Formula; Space group; Method; Compression modulus [GPa]
orthorhombic Be2Ge3O8; Pmn2_1, orthorhombic; r²SCAN; 220